DFT results

a dielectric-dependent hybrid + spin-orbit coupling run on BiScO₃/KNbO₃ heterojunction, strained to SrZr₀.₂₅Sn₀.₇₅O₃ (001) (remark: this method failed a lab check: barrier for electrons) finished: CBO (second layer − the first layer) = -1.033 eV
HSE06 + spin-orbit coupling run on InAlN (In content 12.5%)/AlGaN (Al content 56.25%) heterojunction, strained to AlN (0001) finished: CBO (second layer − the first layer) = 0.109 eV, calculated energy gap of the first layer = 4.462 eV, calculated energy gap of the second layer = 4.539 eV
HSE06 + spin-orbit coupling run on Cd0.9375Mg0.0625Se0.1875Te0.8125/Hg0.0625Cd0.9375Te on CdTe(001) finished: CBO (second layer − the first layer) = 0.027 eV, VBO (first layer − the second layer) = -0.114 eV, calculated energy gap of the first layer = 1.221 eV, calculated energy gap of the second layer = 1.134 eV
HSE06 + spin-orbit coupling run on AlGaP (Al content 43.75%)/GaAsP (P content 68.75%) heterojunction, strained to GaAs₀.₃₁₂₅P₀.₆₈₇₅ (001) finished: CBO (second layer − the first layer) = 0.357 eV, VBO (first layer − the second layer) = -0.421 eV, calculated energy gap of the first layer = 2.120 eV, calculated energy gap of the second layer = 2.056 eV
HSE06 + spin-orbit coupling run on InAlAs (In content 62.5%)/InAsP (P content 56.25%) heterojunction, strained to In₀.₈₁₂₅Al₀.₁₈₇₅As (001) finished: CBO (second layer − the first layer) = -0.231 eV, VBO (first layer − the second layer) = 0.061 eV, calculated energy gap of the first layer = 0.997 eV, calculated energy gap of the second layer = 0.826 eV
HSE06 + spin-orbit coupling run on InAsP (P content 37.5%)/InP heterojunction, strained to InP (110) finished: CBO (second layer − the first layer) = 0.233 eV, VBO (first layer − the second layer) = 0.425 eV, calculated energy gap of the first layer = 0.726 eV, calculated energy gap of the second layer = 1.384 eV
HSE06 + spin-orbit coupling run on SiGe (Ge content 90.625%)/SiSn (Sn content 6.25%) heterojunction, strained to Si (110) finished: CBO (second layer − the first layer) = -0.192 eV, VBO (first layer − the second layer) = 0.707 eV, calculated energy gap of the first layer = 0.263 eV, calculated energy gap of the second layer = 0.778 eV
HSE06 + spin-orbit coupling run on CdS0.375Se0.625/AlSb on InAs(110) (remark: this method failed a lab check: barrier for electrons) finished: CBO (second layer − the first layer) = 1.235 eV
a dielectric-dependent hybrid + spin-orbit coupling run on Ca₀.₅Pb₀.₅Sn₀.₇₅Ge₀.₂₅O₃/LaAlO₃ heterojunction, strained to NdGaO₃ (001) (remark: this method failed a lab check: barrier for electrons) finished: CBO (second layer − the first layer) = 1.379 eV
HSE06 + spin-orbit coupling run on InP/MgSe0.9375Te0.0625 on InP(110) (remark: this method failed a lab check: barrier for electrons) finished: CBO (second layer − the first layer) = 0.755 eV
a dielectric-dependent hybrid + spin-orbit coupling run on β-Al₁.₅In₀.₂₅Ga₀.₂₅O₃/β-(Al₀.₆₂₅Ga₀.₃₇₅)₂O₃ heterojunction, strained to β-Al₁.₅In₀.₂₅Ga₀.₂₅O₃ (010) finished: CBO (second layer − the first layer) = 0.382 eV, calculated energy gap of the first layer = 6.358 eV, calculated energy gap of the second layer = 6.612 eV
HSE06 + spin-orbit coupling run on Al₀.₉₃₇₅Ga₀.₀₆₂₅P₀.₉₃₇₅Sb₀.₀₆₂₅/GaP heterojunction, strained to GaP (001) finished: CBO (second layer − the first layer) = 0.600 eV, VBO (first layer − the second layer) = -0.145 eV, calculated energy gap of the first layer = 1.763 eV, calculated energy gap of the second layer = 2.218 eV
HSE06 + spin-orbit coupling run on ZnO/Mg₀.₂₅Cd₀.₀₆₂₅Zn₀.₆₈₇₅O heterojunction, strained to ZnO (0001) finished: CBO (second layer − the first layer) = 0.166 eV, calculated energy gap of the first layer = 2.472 eV, calculated energy gap of the second layer = 2.873 eV
HSE06 + spin-orbit coupling run on AlAs/GaAs0.6875P0.3125 on AlAs(001) finished: CBO (second layer − the first layer) = 0.044 eV, VBO (first layer − the second layer) = -0.525 eV, calculated energy gap of the first layer = 1.992 eV, calculated energy gap of the second layer = 1.512 eV
HSE06 + spin-orbit coupling run on GaAsP (P content 43.75%)/InGaP (In content 56.25%) heterojunction, strained to AlAs₀.₉₃₇₅P₀.₀₆₂₅ (001) finished: CBO (second layer − the first layer) = -0.138 eV, VBO (first layer − the second layer) = 0.306 eV, calculated energy gap of the first layer = 1.667 eV, calculated energy gap of the second layer = 1.834 eV
HSE06 + spin-orbit coupling run on MgSSe (Se content 12.5%)/InAlP (In content 75%) heterojunction, strained to Ge (110) (remark: this method failed a lab check: barrier for electrons) finished: CBO (second layer − the first layer) = -0.396 eV
a dielectric-dependent hybrid + spin-orbit coupling run on β-Al0.25Ga1.75O3/β-Al0.75Ga1.25O3 on β-Al0.5In0.25Ga1.25O3(−201) finished: CBO (second layer − the first layer) = 0.398 eV, calculated energy gap of the first layer = 5.140 eV, calculated energy gap of the second layer = 5.618 eV
a dielectric-dependent hybrid + spin-orbit coupling run on Y₀.₅Bi₀.₅InO₃/LaScO₃ heterojunction, strained to LaScO₃ (001) (remark: this method failed a lab check: barrier for electrons) finished: CBO (second layer − the first layer) = 1.318 eV
HSE06 + spin-orbit coupling run on Hg0.5625Zn0.4375S/ZnS0.4375Se0.5625 on GaAs(110) finished: CBO (second layer − the first layer) = 1.003 eV, VBO (first layer − the second layer) = 0.011 eV, calculated energy gap of the first layer = 1.413 eV, calculated energy gap of the second layer = 2.427 eV
HSE06 + spin-orbit coupling run on AlAsSb (Sb content 93.75%)/InAs heterojunction, strained to GaSb (001) finished: CBO (second layer − the first layer) = -1.403 eV, VBO (first layer − the second layer) = 0.164 eV, calculated energy gap of the first layer = 1.502 eV, calculated energy gap of the second layer = 0.263 eV
HSE06 + spin-orbit coupling run on InAs/Al₀.₁₂₅Ga₀.₈₇₅As₀.₀₆₂₅Sb₀.₉₃₇₅ heterojunction, strained to GaSb (001) finished: CBO (second layer − the first layer) = 0.874 eV, VBO (first layer − the second layer) = -0.485 eV, calculated energy gap of the first layer = 0.263 eV, calculated energy gap of the second layer = 0.652 eV
a dielectric-dependent hybrid + spin-orbit coupling run on β-AlIn₀.₂₅Ga₀.₇₅O₃/β-(Al₀.₇₅In₀.₂₅)₂O₃ heterojunction, strained to β-Al₀.₂₅Ga₁.₇₅O₃ (2̄01) finished: CBO (second layer − the first layer) = 0.363 eV, calculated energy gap of the first layer = 5.776 eV, calculated energy gap of the second layer = 6.109 eV
HSE06 + spin-orbit coupling run on In₀.₅Al₀.₄₃₇₅Ga₀.₀₆₂₅As/InP heterojunction, strained to InP (001) finished: CBO (second layer − the first layer) = -0.130 eV, VBO (first layer − the second layer) = 0.211 eV, calculated energy gap of the first layer = 1.303 eV, calculated energy gap of the second layer = 1.384 eV
a dielectric-dependent hybrid + spin-orbit coupling run on β-(Al₀.₆₂₅Ga₀.₃₇₅)₂O₃/β-AlIn₀.₅Ga₀.₅O₃ heterojunction, strained to β-AlIn₀.₂₅Ga₀.₇₅O₃ (010) finished: CBO (second layer − the first layer) = -1.313 eV, calculated energy gap of the first layer = 6.467 eV, calculated energy gap of the second layer = 5.172 eV
HSE06 + spin-orbit coupling run on InAsP (P content 68.75%)/In₀.₄₃₇₅Al₀.₂₅Ga₀.₃₁₂₅P₀.₅₆₂₅Sb₀.₄₃₇₅ heterojunction, strained to InAs₀.₃₁₂₅P₀.₆₈₇₅ (001) finished: CBO (second layer − the first layer) = 0.567 eV, VBO (first layer − the second layer) = -0.409 eV, calculated energy gap of the first layer = 1.007 eV, calculated energy gap of the second layer = 1.165 eV
HSE06 + spin-orbit coupling run on ZnSe0.5Te0.5/CdS on InP(001) finished: CBO (second layer − the first layer) = -0.937 eV, VBO (first layer − the second layer) = 1.091 eV, calculated energy gap of the first layer = 1.938 eV, calculated energy gap of the second layer = 2.092 eV
HSE06 + spin-orbit coupling run on AlAsSb (Sb content 37.5%)/InAlAs (In content 81.25%) heterojunction, strained to GaP₀.₂₅Sb₀.₇₅ (001) finished: CBO (second layer − the first layer) = -0.733 eV, VBO (first layer − the second layer) = 0.016 eV, calculated energy gap of the first layer = 1.454 eV, calculated energy gap of the second layer = 0.737 eV
HSE06 + spin-orbit coupling run on GaSb/InAlAs (In content 62.5%) heterojunction, strained to GaSb (001) finished: CBO (second layer − the first layer) = -0.419 eV, VBO (first layer − the second layer) = 0.628 eV, calculated energy gap of the first layer = 0.589 eV, calculated energy gap of the second layer = 0.798 eV
HSE06 + spin-orbit coupling run on AlGaSb (Al content 12.5%)/AlSb heterojunction, strained to Al₀.₃₇₅Ga₀.₆₂₅Sb (001) finished: CBO (second layer − the first layer) = 0.406 eV, VBO (first layer − the second layer) = 0.406 eV, calculated energy gap of the first layer = 0.677 eV, calculated energy gap of the second layer = 1.489 eV
a dielectric-dependent hybrid + spin-orbit coupling run on Ba₀.₅Pb₀.₅TiO₃/KSbO₃ heterojunction, strained to SrTiO₃ (001) (remark: this method failed a lab check: barrier for electrons) finished: CBO (second layer − the first layer) = -2.552 eV
HSE06 + spin-orbit coupling run on Ge/Zn₀.₆₈₇₅Mg₀.₃₁₂₅S₀.₃₁₂₅Se₀.₆₈₇₅ heterojunction, strained to GaAs (110) (remark: this method failed a lab check: barrier for electrons) finished: CBO (second layer − the first layer) = 0.119 eV
HSE06 + spin-orbit coupling run on In0.4375Al0.5625As/GaAs0.625Sb0.375 on InP(001) finished: CBO (second layer − the first layer) = -0.216 eV, VBO (first layer − the second layer) = -0.675 eV, calculated energy gap of the first layer = 1.528 eV, calculated energy gap of the second layer = 0.637 eV